According to r2SCAN, zinc-blende BP (F-43m) has an electron band mass of 0.30 m₀. Experiment gives it an electron mass of 0.67 m_e (zincblende, 300 K).
At the r2SCAN level, HfTaMoC3 (P-3m1) (-0.75% uniaxial strain along [11-20]) shows a mean transverse strain ε_trans of 0.179 %.